{"formula": "akimotoite (MgSiO3)", "sg": "R-3", "case": "Cd substituting for Si, 1 in 8", "xc": "DFT (PBEsol)", "substitution energy [eV]": 9.3}
{"formula": "calcium orthostannate (Ca2SnO4)", "sg": "Pbam", "case": "Ta incorporated on the Sn sublattice, 1 in every 4 substituted", "xc": "SevenNet-0+D3(BJ) (machine-learned potential)", "substitution energy [eV]": -2.8}
{"formula": "Ba2Pt6GeAs", "sg": "R-3m", "case": "Pb incorporated on the As sublattice, 1 in every 4 substituted", "xc": "r²SCAN+rVV10", "substitution energy [eV]": 2.3}
{"formula": "chalcopyrite CuBSe2", "case": "Ge incorporated on the Cu sublattice, 1 in every 10 substituted", "xc": "GAM", "remark": "doubtful: it includes the strain energy of another functional's geometry", "substitution energy [eV]": 2.5}
{"formula": "B2 iron monosilicide", "case": "Zn incorporated on the Si sublattice, 1 in every 16 substituted", "xc": "DFT (PBEsol)", "substitution energy [eV]": 0.9}
{"formula": "WCrFeAl", "sg": "F-43m", "case": "Si incorporated on the Al sublattice, 1 in every 8 substituted", "xc": "DFT (PBEsol)", "substitution energy [eV]": -0.5}
{"formula": "SrAg2S2", "sg": "P-3m1", "case": "Na incorporated on the Sr sublattice, 1 in every 9 substituted", "xc": "PET-MAD-S 1.6 (machine-learned potential)", "substitution energy [eV]": 2.4}
{"formula": "La2Zn2AsSbO2", "sg": "P4mm", "case": "Al incorporated on the Zn sublattice, 1 in every 8 substituted", "xc": "r²SCAN+rVV10+SOC", "remark": "doubtful: it includes the strain energy of another functional's geometry", "substitution energy [eV]": 0.5}
{"formula": "CsNaCuP", "sg": "P21/m", "case": "Se incorporated on the P sublattice, 1 in every 8 substituted", "xc": "DFT-LDA", "remark": "doubtful: it includes the strain energy of another functional's geometry", "substitution energy [eV]": -0.5}
{"formula": "tin(IV) sulfide (SnS2)", "sg": "C2/m", "case": "P incorporated on the S sublattice, 1 in every 24 substituted", "xc": "r²SCAN+D3(BJ)", "substitution energy [eV]": 1.9}
{"formula": "Sr5Ga9", "sg": "R-3m", "case": "Y substituting for Sr (16-fold site), 1 in 10", "xc": "SOGGA", "remark": "doubtful: it includes the strain energy of another functional's geometry", "substitution energy [eV]": -0.4}
{"formula": "SrGaAlS4", "sg": "P4/nbm", "case": "Hg incorporated on the Al sublattice, 1 in every 4 substituted", "xc": "TM", "remark": "doubtful: it includes the strain energy of another functional's geometry", "substitution energy [eV]": 4.3}
{"formula": "LaRhAl5", "sg": "P4/mmm", "case": "Zn substituting for Al (3-fold site), 1 in 20", "xc": "HSE06 hybrid DFT", "substitution energy [eV]": 0.5}
{"formula": "BeZn3Te4", "sg": "P-43m", "case": "I incorporated on the Te sublattice, 1 in every 16 substituted", "xc": "SCAN+rVV10", "remark": "doubtful: it includes the strain energy of another functional's geometry", "substitution energy [eV]": 1.7}
{"formula": "CdZn3S2Te2", "sg": "Cm", "case": "Cu incorporated on the Zn sublattice (site 6 of 6), 1 in every 12 substituted", "xc": "HSE06 hybrid DFT", "remark": "doubtful: it includes the strain energy of another functional's geometry", "substitution energy [eV]": 1.3}
{"formula": "scheelite-type barium tungstate", "case": "Ga incorporated on the W sublattice, 1 in every 8 substituted", "xc": "DFT (PBEsol)", "substitution energy [eV]": 9.4}
{"formula": "MgCdZn2S4", "sg": "I-42m", "case": "Al incorporated on the Zn sublattice, 1 in every 8 substituted", "xc": "MACE-MPA-0 (machine-learned potential)", "substitution energy [eV]": -0.3}
{"formula": "Pd12In3Sn", "sg": "P4/mmm", "case": "Cd substituting for In (site 1 of 2), 1 in 6", "xc": "DFT (PBEsol)", "substitution energy [eV]": 0.8}
{"formula": "ordered AlAs0.5Sb0.5", "sg": "C2/m", "case": "Se incorporated on the Sb sublattice, 1 in every 18 substituted", "xc": "DFT (PBEsol)", "remark": "doubtful", "substitution energy [eV]": -1.3}
{"formula": "Fe3Ir", "sg": "Fm-3m", "case": "Al incorporated on the Fe sublattice (next to 8 Fe), 1 in every 24 substituted", "xc": "PET-OMat-S (machine-learned potential)", "substitution energy [eV]": -0.6}
{"formula": "Pt2Zn3Sn2", "sg": "P63/mmc", "case": "Al incorporated on the Zn sublattice (9-fold site), 1 in every 18 substituted", "xc": "DFT (PBEsol)", "substitution energy [eV]": -0.6}
{"formula": "Hf4C2SbAs", "sg": "P-6m2", "case": "Zr incorporated on the Hf sublattice (site 1 of 2), 1 in every 16 substituted", "xc": "SevenNet-0 (machine-learned potential)", "substitution energy [eV]": 0.0}
{"formula": "V2WMoSi8", "sg": "P2/m", "case": "Hf incorporated on the vanadium sublattice (site 2 of 2), 1 in every 4 substituted", "xc": "HSE06 hybrid DFT", "remark": "doubtful: it includes the strain energy of another functional's geometry", "substitution energy [eV]": 1.0}
{"formula": "SrY2F8", "sg": "P4/mmm", "case": "S substituting for F, 1 in 24", "xc": "DFT-LDA", "remark": "doubtful: it includes the strain energy of another functional's geometry", "substitution energy [eV]": 6.1}